According to BEEF-vdW, ReMo2S5Te (Cm, #8) has an electronic density of states near the Fermi level (within about 0.4 eV) of 0.546 states/eV per atom.
According to TPSS, MnZn4 (Im-3m, #229) (remark: not the ground state) has an electronic density of states near the Fermi level (within about 0.4 eV) of 0.680 states/eV per atom and a largest local magnetic moment (spin contribution) of 2.988 μB.
According to PBEsol, CrCoNi3 (Cm, #8) has an electronic density of states near the Fermi level (within about 0.4 eV) of 1.324 states/eV per atom, a spin polarization near EF of -25.33 %, a Voigt–Reuss–Hill shear modulus of 124.1 GPa, a polycrystalline Young's modulus (Hill) of 317.8 GPa, a largest normal-mode wavenumber at the simulation cell's Brillouin-zone center of 290.0 cm⁻¹ and a largest local magnetic moment (spin contribution) of 1.107 μB.
According to PBEsol, ZrMoS4 (Pmmn, #59) has an electronic density of states near the Fermi level (within about 0.4 eV) of 0.595 states/eV per atom.
At the r²SCAN level, Fe3AlSi2 (P4/mmm, #123) shows an electronic density of states near the Fermi level (within about 0.4 eV) of 0.588 states/eV per atom.
According to optB88-vdW, WRh2Cu (Fmmm, #69) has an electronic density of states near the Fermi level (within about 0.4 eV) of 0.510 states/eV per atom.
According to AM05, Mg6TlGaN (F-43m, #216) has an electronic density of states near the Fermi level (within about 0.4 eV) of 0.392 states/eV per atom, a largest normal-mode wavenumber at the simulation cell's Brillouin-zone center of 450.9 cm⁻¹ and a mixing energy relative to Mg6Tl2N and Mg6Ga2N in the Fm-3m structure of 5.652 meV atom⁻¹.
According to HSE06, CoNi3Si8 (Cmmm, #65) has an electronic density of states near the Fermi level (within about 0.4 eV) of 0.120 states/eV per atom.
According to HSE12s, ZnYAl4 (P-3m1, #164) (lattice fixed to that of MgYAl4) has an electronic density of states near the Fermi level (within about 0.4 eV) of 0.407 states/eV per atom.
According to r²SCAN, MnW5Si2 (P-4m2) has an electronic density of states near the Fermi level (within about 0.4 eV) of 0.519 states/eV per atom, a Voigt–Reuss–Hill shear modulus of 146.2 GPa, a polycrystalline Young's modulus (Hill) of 375.7 GPa, a largest normal-mode wavenumber at the simulation cell's Brillouin-zone center of 373.4 cm⁻¹, a Poisson's ratio (Voigt–Reuss–Hill average) of 0.285 and an isotropic aggregate VP of 5.688 km/s.
At the LDA level, CdGe2 (R-3m, #166) shows an electronic density of states near the Fermi level (within about 0.4 eV) of 0.321 states/eV per atom and a largest normal-mode wavenumber at the simulation cell's Brillouin-zone center of 217.9 cm⁻¹.
According to r²SCAN, Al3N2P (P3m1, #156) (shear strain of +1.5% between the [0001] and [11-20] directions) has an electronic density of states near the Fermi level (within about 0.4 eV) of 0.035 states/eV per atom, an energy relative to the unstrained structure of 0.645 meV atom⁻¹ and a shear stress σs of 1.040 GPa.
At the r2SCAN+SOC level, LiScPt (P21/m) shows an electronic density of states near the Fermi level (within about 0.4 eV) of 0.510 states/eV per atom.
According to PBEsol, Cu2AuBiSe4 (I-42m, #121) has an electronic density of states near the Fermi level (within about 0.4 eV) of 0.586 states/eV per atom, a Voigt–Reuss–Hill shear modulus of 11.88 GPa, a polycrystalline Young's modulus (Hill) of 33.65 GPa, a C11 of 73.24 GPa, a C12 of 63.62 GPa and a C13 of 61.47 GPa.
According to PBEsol, TaZrSi (I4/mmm) (remark: doubtful: it relaxed to a cell whose proportions differ from the given one's by over 8%) has an electronic density of states near the Fermi level (within about 0.4 eV) of 0.598 states/eV per atom and a largest normal-mode wavenumber at the simulation cell's Brillouin-zone center of 396.7 cm⁻¹.
According to SCAN, delta-NiIn has an electronic density of states near the Fermi level (within about 0.4 eV) of 0.480 states/eV per atom.
At the PBEsol level, Ta3W6Ti2Nb (Immm) shows an electronic density of states near the Fermi level (within about 0.4 eV) of 0.942 states/eV per atom, a Voigt–Reuss–Hill shear modulus of 70.55 GPa, a polycrystalline Young's modulus (Hill) of 192.8 GPa, a Poisson's ratio (Voigt–Reuss–Hill average) of 0.367, an isotropic aggregate VP of 4.623 km/s and a transverse elastic wave velocity in the polycrystal of 2.122 km/s.
At the r²SCAN level, LaPtGe (Fdd2, #43) shows an electronic density of states near the Fermi level (within about 0.4 eV) of 0.595 states/eV per atom and a largest normal-mode wavenumber at the simulation cell's Brillouin-zone center of 226.3 cm⁻¹.
According to r²SCAN, Nb4VW3Al4 (P2/m, #10) has an electronic density of states near the Fermi level (within about 0.4 eV) of 0.654 states/eV per atom, a largest normal-mode wavenumber at the simulation cell's Brillouin-zone center of 520.3 cm⁻¹ and a mixing energy relative to NbVAl and NbWAl in the Imma structure of -8.676 meV atom⁻¹.
According to PBEsol, Ni2Cu (P-3m1, #164) has an electronic density of states near the Fermi level (within about 0.4 eV) of 1.292 states/eV per atom, a spin polarization near EF of -44.54 % and a largest local magnetic moment (spin contribution) of 0.442 μB.
According to r2SCAN+SOC, HfZrB2 (Amm2, #38) has an electronic density of states near the Fermi level (within about 0.4 eV) of 0.543 states/eV per atom.
At the rVV10 level, HfZr3Se6Te2 (P3m1, #156) ((0001)-plane biaxial strain: +1.5%) shows an electronic density of states near the Fermi level (within about 0.4 eV) of 0.254 states/eV per atom, an energy relative to the unstrained structure of 4.199 meV atom⁻¹ and an average in-plane stress (σxx + σyy)/2 (tensile > 0) of 1.577 GPa.
At the TM level, MoWIrCu (F222) shows an electronic density of states near the Fermi level (within about 0.4 eV) of 0.926 states/eV per atom.
According to PBEsol, Ca2PdPtGa4Sn2 (Amm2, #38) has an electronic density of states near the Fermi level (within about 0.4 eV) of 0.357 states/eV per atom, a Voigt–Reuss–Hill shear modulus of 22.46 GPa, a polycrystalline Young's modulus (Hill) of 61.00 GPa, a largest normal-mode wavenumber at the simulation cell's Brillouin-zone center of 219.3 cm⁻¹, a mixing energy relative to CaPdGa2Sn and CaPtGa2Sn in the I4mm structure of 0.445 meV atom⁻¹ and a Poisson's ratio (Voigt–Reuss–Hill average) of 0.358.